Calculated properties

Calculations on one gallium atom on free-standing monolayer 1H-WSe$_2$ with oxygen in place of one selenium of the upper face (as-landed position, atom supplied from below) with r2SCAN+rVV10 (remark: the spin state depends on the k-mesh) yield a Hirshfeld moment of Ga of 0.01 μB and a net spin moment of 1 μB.